Calculated properties

| compound | symmetry | method | calculated largest spacing between adjacent energy levels near the Fermi level [eV] | calculated HOMO-LUMO energy gap ΔE$_{HL}$ [eV] |
|---|---|---|---|---|
| monoclinic Ga$_{9}$InAl$_{2}$N$_{12}$ | Cm | HSE06@PBE | 3.261 | 3.261 |